compound & symmetry & functional & remark & result \\
\hline
YPSe4 & #2 & LDA & - & theoretical smallest direct gap 1.276 eV \\
W3Ta & #40 & optB88-vdW & doubtful & density of states within about 0.2 eV of the Fermi level 0.679 states/eV per atom \\